Simulation summary

orthorhombic Fe2MnGd2 (No. 71), 2.5 GPa
functional: PET-OMat-S (machine-learned potential)
remark: doubtful: it relaxed to a cell whose proportions differ from the given one's by over 8%
lowest optical phonon at the zone centre (negative if imaginary): 87.80 cm⁻¹

rhombohedral CaLi4As2 (No. 166)
functional: PBEsol
lowest optical phonon at the zone centre (negative if imaginary): 93.47 cm⁻¹
mean electronic relative permittivity: 8.713
mean lattice thermal conductivity at 300 K: 2.700 W/(m K)
lattice thermal conductivity across the c axis at 300 K: 2.993 W/(m K)
lattice thermal conductivity along the c axis at 300 K: 2.115 W/(m K)
mean lattice thermal conductivity at 300 K with a single isotope of each element: 2.716 W/(m K)